- BaLa2ZnS5 in I4/mcm, vacant sulfur site, site 4c at 0 0 0: DD-RSH-CAM (remark: further charges may be stable) E(+2/+1) - E_VBM 2.34 eV, E_CBM - E(+2/+1) 0.28 eV
- CuPN2 in I-42d, O on N's site: hybrid DFT (HSE06) E(+1/-1) - E_VBM 2.10 eV, E_CBM - E(+1/-1) 1.19 eV
- GdLuO3 in Pnma, (1 0 0) face, terminated by 2 O over GdO, from the bulk band edges: hybrid DFT (HSE06) conduction band minimum below the vacuum level 0.42 eV
- tetragonal SrTiO3, diffusion of the F_O-Va_O complex, +3 charge state: hybrid DFT (HSE06) (remark: The guest and the vacancy have formal charges of one sign, so they may repel, and be kept together only by the definition) energy barrier for three-dimensional migration 0.47 eV, energy at the top of the highest solute-atom jump 0.46 eV
- La5Ir2O12 in C2/m: DFT (r2SCAN) shortest Ir–O bond length 1.96 Å, shortest La–O bond length 2.43 Å
- Au3NbTe4 in P-43m, substitutional tungsten impurity at the niobium site: r2SCAN+rVV10 with HSE06 band edges E(+1/0) - E_VBM 0.96 eV, E_CBM - E(+1/0) 0.61 eV, E(0/-1) - E_VBM 1.32 eV, E_CBM - E(0/-1) 0.26 eV
- bixbyite Sc2O3, zirconium hopping between interstitial positions, +2 charge state: DFT (r2SCAN) energy barrier for three-dimensional migration 1.64 eV
- Ca2ScMoO6 in P21/c, (0 0 1) face, terminated by Ca2O2 over 2 O, from the bulk band edges: hybrid DFT (HSE06) ionisation energy 3.13 eV
- La2GeI2 in R-3m, B on Ge's site: hybrid DFT (HSE06) E(0/-1) - E_VBM 0.63 eV, E_CBM - E(0/-1) 0.07 eV
- matlockite-type LaOCl, (0 0 1) face, terminated by Cl over La: DFT (r2SCAN) tensile surface stress τ averaged over in-plane directions 1.4 N/m
- (Ti0.25Cr0.75)2GeC in P63/mmc, random alloy: DFT (r2SCAN) average volume per atom 12.2 Å3/atom
- In2TeS4 in I4/m, (110) surface, ending in half a plane of Te over S: r2SCAN+rVV10 surface energy per unit area 0.39 J/m²
- PbTe2 in Pa-3, (1 1 0) face, terminated by PbTe2 (out of Pb2Te2) over Te, from the bulk band edges: r2SCAN+rVV10 ionisation energy 4.25 eV
- B2 AgZn, (1 0 0) face, terminated by half a layer of Zn over Ag: DFT (r2SCAN) work function 4.13 eV
- CsB9H14 in P-1, (1 0 0) face, terminated by H (out of CsH) over half a layer of H, half a layer of H, Cs (out of CsH) and B: DFT (r2SCAN) displacement of surface hydrogen atoms away from the middle of the slab 0.07 Å
- Cu3Ga3Te4Se2 in C2, substitutional cobalt impurity at the copper site, site 4c at 0.13 0.51 0.38, in the growth that favours it most: r2SCAN+rVV10 with HSE06 band edges (remark: further charges may be stable) formation energy with the Fermi level at midgap 0.43 eV
- Cu2MgSiSe2S2 in Fmm2, vacant silicon site: hybrid DFT (HSE06) E(-1/-2) - E_VBM 1.18 eV, E_CBM - E(-1/-2) 1.23 eV, E(-2/-3) - E_VBM 1.40 eV, E_CBM - E(-2/-3) 1.01 eV, E(-3/-4) - E_VBM 2.37 eV, E_CBM - E(-3/-4) 0.04 eV
- Zr6FeSb2 in P-62m, (10-10) face, terminated by Zr over Sb: DFT (r2SCAN) displacement of surface zirconium atoms away from the middle of the slab -0.35 Å
- ZrSiO4 in I41/amd, oxygen divacancy: hybrid DFT (HSE06) E(+4/+1) - E_VBM 3.39 eV, E_CBM - E(+4/+1) 3.06 eV, E(+1/0) - E_VBM 3.94 eV, E_CBM - E(+1/0) 2.51 eV, E(0/-2) - E_VBM 5.85 eV, E_CBM - E(0/-2) 0.61 eV
- Mg4P6N12S in I-43m, N vacancy: DD-RSH-CAM E(-1/-2) - E_VBM 7.24 eV, E_CBM - E(-1/-2) 0.33 eV
- Zn2SnSiP4 in I-4, substitutional vanadium impurity at the tin site: r2SCAN with HSE06 band edges no. of unpaired e⁻ (charge +1) 0.00, no. of unpaired e⁻ (charge 0) 1, no. of unpaired e⁻ (charge -1) 2
- skutterudite Co2Ge3S3, substitutional fluorine impurity at the sulfur site, site 18f at 0.02 0.84 0.83, in the growth that favours it most: r2SCAN with HSE06 band edges (remark: further charges may be stable) formation energy with the Fermi level at midgap 1.76 eV
- Li2Mg2(SO4)3 in Pbcn, substitutional aluminum impurity at the magnesium site: DD-RSH-CAM E(+1/-1) - E_VBM 7.54 eV, E_CBM - E(+1/-1) 3.51 eV
- Ba6Rh2P in C2/m: r2SCAN+rVV10 E_form -0.47 eV atom⁻¹
- Mo0.65Ru0.35S2 in R3m, random alloy: r2SCAN+rVV10 ΔE_mix 5.4 meV/atom, regular-solution interaction parameter 0.071 eV per shared site, net spin magnetic moment per atom 0.03 μB per atom, crystal density 4.95 g/cm3, excess volume relative to Vegard's law 1.3 %
- PdBe5 in F-43m, (110) surface, ending in 2 Be over PdBe3: DFT (r2SCAN) work function 3.95 eV
- Ni3Pt in Pmmm, (0 0 1) face, terminated by half a layer of Ni over Ni and Ni: DFT (r2SCAN) work function 4.42 eV
- Rb6Cl5 in C2/m, Va_Rb migration, ion charge: 1, path: the easiest that leads in all three directions: r2SCAN+rVV10 on a learned potential's paths migration energy for three-dimensional diffusion 0.57 eV
- BiI3 in P-31m, substitutional magnesium impurity at the bismuth site: r2SCAN+rVV10 with HSE06 band edges (remark: further charges may be stable) E(0/-1) - E_VBM 0.82 eV, E_CBM - E(0/-1) 2.06 eV
- tetragonal GeP in I4mm, (1 1 0) face, terminated by GeP over GeP: DFT (r2SCAN) work function 4.48 eV
- stannite Cu2ZnSiTe4, (1 0 1) face, terminated by half a layer of Zn over Te, from the bulk band edges: hybrid DFT (HSE06) conduction band minimum below the vacuum level 4.19 eV
- K2MgH4 in I4/mmm, magnesium interstitial: hybrid DFT (HSE06) (remark: further charges may be stable) E(+2/+1) - E_VBM 2.97 eV, E_CBM - E(+2/+1) 1.54 eV, E(+1/0) - E_VBM 3.14 eV, E_CBM - E(+1/0) 1.37 eV